Q: What does r2SCAN ΔSCF on r2SCAN+rVV10 geometries give for a surface Zr atom (bonded to 6 O; 0.9 Å below the adsorbate-free surface's top heavy atom) beside reacted SiMe3Cl (split into C3H9Si (on O) and Cl (on Zr)) on bare monoclinic ZrO2(001) (coverage 0.93 per nm²) (remark: its lab check passed, but had no case like this; the surface is metastable, as it has a lower form; other products may be lower; less sure for a transition metal in a compound)?
A: The Zr 3d5/2 chemical shift referenced to the substrate's own Zr 3d5/2 line is 0.00 eV, the initial-state contribution to the Zr 3d5/2 core-level shift relative to the substrate peak is -0.09 eV and the final-state term of ΔE$_B$(Zr 3d5/2) relative to the substrate peak is 0.09 eV.